At the r2SCAN-D4//ωB97X-D3(BJ) level, the gas-phase ion-pair formation e⁻ + As(OH)3 → As(OH)2⁺ + OH⁻ + e⁻ (remark: not checked against measurements) shows a thermochemical threshold at 0 K of 9.72 eV.
At the r²SCAN level, a free-standing 0.45 nm thick (100) film of NiSi2 (Fm-3m) (3 atomic layers, both faces Si-terminated) shows a DOS at EF of 0.428 states/(eV atom).
According to LAK ΔSCF on r2SCAN geometries, an O atom (of a hydroxyl; neighbours Ga at 2.02 Å (which has 5 O), Zn at 2.07 Å (4 O), In at 2.48 Å (6 O); H at 0.979 Å; 0.98 Å from the defect) at interstitial H (charge +1; as a hydroxyl; nearest metals Ga at 2.5 Å, Zn at 2.6 Å, In at 2.8 Å, In at 2.8 Å and In at 3.0 Å) in amorphous 2:2:1 indium-gallium-zinc oxide (remark: a learned potential made the glass; without the cell's charged background, about 0.2 eV higher per unit of positive charge) has an O 1s core-level shift (CLS) from the mean O binding energy in the pristine film of 1.84 eV.
At the HSE level, wurtzite Al0.67Sc0.33N with B on 4.17% of the cation sites (stress-free, one quasi-random Al30Sc16B2N48 cell) (remark: this method missed its lab check) shows a theoretical band-gap energy (counting any defect levels) of 4.0 eV.
According to r2SCAN+rVV10, one CO molecule in normal-density amorphous SiO2 generated by bond switching (remark: not checked against measurements; the glass is a bond-switching model) has an incorporation energy at the lowest-energy site (relative to the isolated gas species, negative if bound, median of 5 supercells) of -0.33 eV and a ZPE-corrected solution energy at the most stable site (relative to the free gas, negative if bound, median of 5 cells) of -0.29 eV.
According to harmonic transition-state theory on rev-vdW-DF2, the Ru(CO)2* fragmentation step giving Ru(CO)* + CO* on an Ru(0001) slab (remark: this method missed its lab check on barriers) has a log10 of the rate constant of the forward reaction in s⁻¹ at 200 °C of 9.1, a log10 of the rate constant of the forward reaction in s⁻¹ at 300 °C of 9.9, a log10 of the rate constant of the forward reaction in s⁻¹ at 400 °C of 10.5 and a log10 of the reverse rate coefficient in s⁻¹ per surface site at 300 °C, for unit coverages of the reacting species of 10.4.
At the r2SCAN+rVV10//rev-vdW-DF2 level, the reaction Pt(CH3)2(CO)2(g) + 1/3 Si3H8(g) → PtSi(s) + 2 CO(g) + 4/3 H2(g) + 2 CH3(g) (remark: this method missed its lab check, putting depositions too far uphill) shows a ΔE_elec of reaction of 2.22 eV, a thermodynamic driving force as ΔG of reaction at 200 °C, each gas at 1 bar of -0.58 eV, a thermodynamic driving force as ΔG of reaction at 300 °C, each gas at 1 bar of -1.08 eV and a thermodynamic driving force as ΔG of reaction at 400 °C, each gas at 1 bar of -1.59 eV.
At the GGA-PBEsol level, a rutile cell of 8 TiO2 formula units with 2 Ti replaced with Sc and 1 O atom removed (film orientation: (001), biaxial strain: +2%, configuration: lowest-energy found, space group: Imm2, axes: ideal rutile (a ≤ b)) (remark: the same calculation in PBEsol on the r2SCAN+rVV10 structure missed its lab check) shows a high-frequency dielectric constant along a of 5.61, a relative permittivity at optical frequencies for E ∥ b of 5.61 and an optical dielectric constant along the c axis of 6.40.
At the HSE level, N substituting for O neighboring Al substituting for Ti in anatase (titanium dioxide) (energetically preferred configuration in each charge state) (remark: an unsure charge correction; the pair may not be bound; the supercell may bias an open shell's anisotropy; not checked against measurements) shows a CTL (+1/-2) referenced to the valence band edge, cell volume changed hydrostatically by +1.5% of 2.469 eV and a defect level E(+1/-2) − Ev in the most stable orientation, uniaxially stressed along [100] to +1% strain of 2.413 eV.
According to ωB97M-V/SMD//B3LYP-D4, the third transition state in the aqueous cleavage of the Si-N bond of Si(SiH3)(NH2)2-NHSiH3 (a cluster model of silicon-rich nitride) by F⁻ (3 further explicit waters, etchant at 1 mol/L, associative path; at this point: Si-N breaks) (remark: the vibrations don't confirm a saddle) has a Wiberg index of the scissile Si–N bond to the leaving group of 0.14, a q_IAO(central Si) of 1.47 e and a charge of the departing N atom in the intrinsic atomic orbital basis of -1.01 e.
According to PBEsol on rescaled r2SCAN geometries, a freestanding 2.24 nm thick membrane with (110) surface orientation, made of tungsten (W) (No. 229) (10-layer slab at 300 K, current in the [001] direction) (remark: not checked against measurements) has a ballistic-limit G/W of 31.6 G₀/nm, a ballistic conductance per unit cross-sectional area of 1.10 ×10¹⁵ S/m², a conductance per unit cross section relative to bulk in the ballistic limit of 1.11 and a CRTA conductivity divided by the bulk value at identical τ of 0.953.
At the r2SCAN+rVV10 level, the tetragonal (P42/nmc) phase of ZrO2 with cation-site Sc on 12.5% of cation sites and anion-site F on 6.25% of anion sites (stress-free, Zr28Sc4O60F4 SQS supercell, one configuration) shows a mean Bader charge on Sc atoms of 2.14 e, a mean Bader charge on Zr atoms of 2.70 e, a mean Bader charge on O atoms of -1.35 e and a mean Bader charge on F atoms of -0.82 e.